Calculated properties

hydroxylated monoclinic HfO2(-111), with 2.3 terminal OH, 2.3 bridging OH and 2.3 H2O per nm², one impact of a neutral 50 eV Ar atom, incident along the normal, on a line that passes 1.16 Å from H 0.2 Å above the top and 1.18 Å from O 0.3 Å below the top, slab at 0 K, depths below the host's highest atom, negative above it; r2SCAN molecular dynamics (remark: the total energy wasn't well conserved; one trajectory, not a mean); kinetic energy of the projectile (at 28 fs): 30.65 eV; kinetic energy of the projectile (at 34.3 fs): 22.35 eV; kinetic energy of the projectile (at 43.5 fs): 4.71 eV; kinetic energy of the projectile (at 68.4 fs): 6.10 eV; kinetic energy of the projectile (at 108.6 fs): 8.69 eV; kinetic energy of the projectile (at 137.6 fs): 8.60 eV
Si(111)–CH$_3$, one impact of a neutral 25 eV Ar atom, perpendicular incidence, path missing H (2.3 Å above the top) by 1.03 Å and H (2.3 Å above the top) by 1.30 Å, slab temperature 0 K, depth origin at the host's highest atom, increasing downward; r2SCAN molecular dynamics (remark: one trajectory, not a mean); kinetic energy of the projectile (at 416.4 fs): 0.09 eV